DFT results

4H-silicon carbide (space group P6₃mc, hexagonal), Mnᵢ center, 4H, q = +1, without phonon-carrier scattering, isotropic average by HSE06 (partly with r2SCAN force constants) + T-matrix and Boltzmann transport (remark: the same calculation in r2SCAN missed its lab check on dopants that give free carriers; the defect's scattering is probably a little low) -> lattice thermal conductivity (LTC) with 1 × 10^17 defects/cm^3 at T = 300 K 471 W/mK, 300 K lattice thermal conductivity at a defect density of 1E18 cm-3 464 W/mK, κ_lat(300 K) at a defect concentration of 1×10¹⁹ cm⁻³ 408 W/mK, lattice contribution to the thermal conductivity at 300 K with 1 × 10²⁰ defects per cm³ 234 W/mK, κ_L at 300 K with 1 × 10²¹ defects/cm³ 90.1 W/mK
Ti vacancy on Si-terminated C49 TiSi2(021), unreconstructed by RPBE + transition-state theory with r2SCAN vibrations (remark: the same calculation in r2SCAN missed its lab check on pure metals' adatoms; its lowest form is Si vacancy plus Ti vacancy plus Si adatom; a lower path may exist; another, rearranged cut of this plane is lower; this ideal face wouldn't be stable in equilibrium; an unusually large prefactor, for which the harmonic approximation is untested) -> log₁₀(D_∥ / cm² s⁻¹) of the defect at 300 °C, parallel to [100] -20.7, log10 of the surface mass-transport diffusivity δD (cm³/s) at 100 °C along [100], stoichiometric crystal -48.0, log10 of the surface mass-transport diffusivity δD (cm³/s) at 300 °C along [100], stoichiometric crystal -33.9, log10 of the surface mass-transport diffusivity δD (cm³/s) at 400 °C along [100], stoichiometric crystal -30.0
gaseous Sc(SiH3)3 by PBE0-D3(BJ) -> Sc-Si bond length (central atom to ligand) 2.722 Å, IAO atomic charge at the Sc center 1.23 e, Bader charge of the central Sc atom 1.69 e
oxygen interstitial in a TaN(001)/amorphous Al₂O₃/TaN(001) sandwich with 4.8 additional oxygen atoms per nm², 1.7 Å from the outermost atomic plane of the electrode at interface 1, 8.0×10¹³ cm⁻² by HSE06 (remark: one site in one model; not checked against measurements) -> ΔE_f at the gate-electrode Fermi level, O₂ molecules as reference -2.37 eV